1. dissociation of adsorbed HCOOH into CHOH* and O* on Ru(10-15) bearing 2.2 trimethylenemethane per nm², 1.35 nm² cell, tmm: trimethylenemethane: r2SCAN+rVV10//rev-vdW-DF2 (remark: the same calculation in rev-vdW-DF2 missed its lab check on clean surfaces' barriers; the layer has a lower arrangement that the search missed; counts from the reactant's rearranged layer; the search may have missed a lower arrangement of the layer) change in apparent activation energy relative to the clean surface, both measured from the gas phase 0.08 eV